Computed values

orthorhombic molybdenum digermanide, (100)-oriented surface, 9.5 Å thick film / PBEsol / average nearest-neighbour interatomic distance 2.572 Å / geometric slab thickness excluding atomic radii 8.441 Å / shortest interatomic distance 2.540 Å
ordered Si0.5Sn0.5 (Pmma), (001)-oriented surface, 6.1 Å thick hydrogen-passivated film / HSE06 / IP 5.4 eV
Mg4SnGeSi2N8 (P1) / PBEsol / electron effective mass 0.30 m0
Y2Sc2In2GaN7 (Imm2) / PET-OMat-S (machine-learned potential) / enthalpy of formation -0.9 eV/atom